First-principles data

AcF6Ga (space group R-3m), at 4 GPa
functional: PET-MAD-S 1.6+D3(BJ) (machine-learned potential)
mean atomic volume: 12.1 Å³/atom

AgGaSe2 (space group P42/m)
functional: PBEsol
GH: 3.30 GPa
Hill-averaged Young's modulus: 8.70 GPa
single-crystal elastic constant C11: 12.80 GPa
single-crystal elastic constant C12: 1.60 GPa
single-crystal elastic constant C13: 3.26 GPa

AsBaP (space group P21/m)
functional: SevenNet-0 (machine-learned potential)
remark: without LO-TO splitting
highest-frequency Γ mode without LO–TO splitting: 350 cm-1

LiSeTeY (space group R3m)
functional: r²SCAN
mean atomic volume: 25.9 Å³/atom